Q: What does r2SCAN give for ordered BeTe₀.₆Se₀.₄ (I4̄m2)?
A: The density is 4.77 g/cm³, the energy above the convex hull of competing phases is 34 meV/atom and the atomization energy per atom is 3.71 eV atom⁻¹.

Q: What does G0W0@r2SCAN give for Tc₂N (P6₃/mmc)?
A: The G0W0 electron lifetime at 2 eV is 5.8 fs, the G0W0 electron inelastic scattering length at 2 eV is 1.7 nm, the G0W0 electron inelastic scattering length at 5 eV is 1.3 nm, the inelastic lifetime τ of 2 eV holes in the G0W0 approximation is 11.4 fs and the hole IMFP at 2 eV (G0W0) is 4.03 nm.

Q: What does HSE06 give for orthorhombic distrontium germanide (Pnma)?
A: The calculated direct band gap is 0.81 eV.

Q: What does Meep, on r2SCAN+rVV10 give for SrHgPb (P6₃mc)?
A: The WGP ER (λ = 248 nm) is 17.8 dB and the WGP transmittance at 248 nm is 44 %.